Simulation summary

Task: estimate the r²SCAN result for orthorhombic Ca$_{3}$Rh$_{2}$Sn$_{7}$ [Cmmm].
Answer: unscreened Drude plasma energy 4.10 eV, minimum unscreened ħω_p over polarizations 2.56 eV, lowest plasmon energy ħω_pl 13.19 eV, −Re(ε)/Im(ε) at a wavelength of 633 nm 0.26, percentage of solar radiation absorbed by an opaque slab 39 % and visible light transmittance of a 10 nm film 32 %